First-principles data

BaSnNbN3 [P212121] by r2SCAN => V/N 19.1 Å3/atom
K₂TlBi₂F₁₀ [Pmmm, No. 47], start: HSE06 by derived from G0W0 from HSE06 => G0W0 correction to the HSE06 band gap 2.08 eV
ScMo2Co3Ge3 [Imm2], (051) surface, no spin by r2SCAN+rVV10 (remark: may be polar) => surface energy γ 2.63 J/m^2
Sc4FeSe [Pnma] by r2SCAN => net magnetic moment μ 0.00 μB per atom
Cs₃SbTe₄ [I4̄3m, No. 217] by HSE06 => computed E_gap 1.54 eV
HgCd4S5 [I-4], light: lamp, lifetime: 1, gap: HSE06, bands: semilocal by AMSET (on r2SCAN's bands) => electron drift mobility in the PV cell 259.7 cm²/Vs, hole mobility μp in the solar cell 15.6 cm²/Vs
Ti2SiO6 [Pnma] by r2SCAN+rVV10 => net magnetic moment μ 0.00 μB per atom
Rb4MgCr3Cl12 [Im-3] by r2SCAN+rVV10 => largest atomic magnetic moment 3.45 μB, saturation magnetization 0.29 T, energy of the lowest non-ferromagnetic order relative to the ferromagnetic state 38.8 meV per magnetic atom
Hf3Co2Pd13Sn2 [C2/m] by PBEsol => mass per unit volume 12.43 g/cm³, decomposition energy ΔEd (compound minus competing phases) 113 meV per atom, Fermi-level density of states 0.53 per eV per atom
ZnGa₂SiN₄ [Pna2₁, No. 33] by r2SCAN => net magnetic moment μ 0.00 μB per atom
HfTa2W3 [R3m] by r2SCAN => E_f -0.09 eV atom⁻¹
YMnO₃ [P6₃cm, No. 185] by r2SCAN (remark: the magnetic order is undecided) => net magnetic moment μ 0.27 μB per atom; vs measured: YMnO3 (hexagonal, P63cm): saturation moment per atom = 0.04 μB (in a saturating field, average per Mn over oxygen-deficient strained film on Al2O3 with coexisting ferromagnetic and antiferromagnetic regions, SQUID magnetometry)
La₂SnO₅ [P6₃/mmc, No. 194] by r2SCAN+rVV10 => E_f -2.86 eV atom⁻¹
NiSc₂O₅ [Cmcm, No. 63] by r2SCAN+U => V/N 12.0 Å3/atom
Fe₃CoIr₂ [Cmmm, No. 65] by r2SCAN => largest atomic magnetic moment 3.13 μB, saturation magnetization 1.91 T, absolute value of the spin polarization at EF 49 %
ZnNiRuO₄ [Imma, No. 74] by r2SCAN+U => bulk elastic modulus 182 GPa
ThFe₄Al₈ [I4/mmm, No. 139] by r2SCAN => V/N 15.0 Å3/atom
AlTiTaN₄ [Cmc2₁, No. 36] by r2SCAN => V/N 9.6 Å3/atom
LiSbF₆ [R3̄, No. 148] by r2SCAN => mass per unit volume 3.96 g/cm³, decomposition energy ΔEd (compound minus competing phases) -151 meV per atom, E_coh per atom 3.92 eV atom⁻¹
Cu₂GaGe [Pmmn, No. 59] by r2SCAN => V/N 15.1 Å3/atom
HfSnO₄ [Pca2₁, No. 29] by r2SCAN+rVV10 => computed minimum vertical gap between the valence and conduction bands 2.46 eV
Sr3IrO5 [Pcca] by r2SCAN => V/N 14.8 Å3/atom
RbK₅Si₆B₁₈ [Cm, No. 8] by r2SCAN => V/N 13.1 Å3/atom
Rh₄PtZn₄Ge [R3̄m, No. 166], reaction: release_Zn by the RPA on a reaction (on r2SCAN's orbitals) => RPA energy change ΔE on decomposition yielding solid Zn 1.00 eV per Zn atom
Yb₂MoN₄ [Pnma, No. 62] by r2SCAN => net magnetic moment μ 0.21 μB per atom
Ac₈Ru₄O₁₉ [P4̄, No. 81] by r2SCAN => V/N 16.4 Å3/atom
LiCr2N3 [Imm2] by PBEsol => largest atomic magnetic moment 0.81 μB, saturation magnetization 0.00 T, absolute value of the spin polarization at EF 0.00 %, energy of the lowest non-ferromagnetic order relative to the ferromagnetic state -8 meV per magnetic atom
AgBiS [Pnma, No. 62] by r2SCAN+rVV10 => mass per unit volume 6.99 g/cm³, decomposition energy ΔEd (compound minus competing phases) 175 meV per atom, E_coh per atom 3.01 eV atom⁻¹
K₂SeI₆ [P2₁/c, No. 14] by r2SCAN+rVV10 => bulk elastic modulus 15 GPa
Fe3Ge [Pmmn] by r2SCAN => mass per unit volume 8.08 g/cm³, E_coh per atom 4.47 eV atom⁻¹, Fermi-level density of states 0.471 per eV per atom
Li₃Mn₄CuP₄ [Pccm, No. 49] by HSE06 => computed E_gap 1.12 eV
ScInSe₃ [I4mm, No. 107] by r2SCAN+rVV10 => mass per unit volume 5.25 g/cm³, decomposition energy ΔEd (compound minus competing phases) 234 meV per atom, E_coh per atom 4.08 eV atom⁻¹